First-principles data

transition-state theory on r2SCAN+rVV10 (no better than guessing on published processes) predicts that the initial uptake of MoO2Cl2 after the inhibitor butylphosphonic acid (100 Pa; a full layer wherever it stays) on bare Mo(110) versus amorphous HfO2 with 6.7 OH per nm² (precursor at 10 Pa) (remark: this method missed its lab check on sticking probabilities; first steps on ideal surfaces, not a film's selectivity; one patch of a glass that a learned potential made; this approach missed its lab check on selectivity; uptake on HfO2 is rough) has a log10[uptake rate on Mo(110) / uptake rate on HfO₂] at 250 °C of -18.8.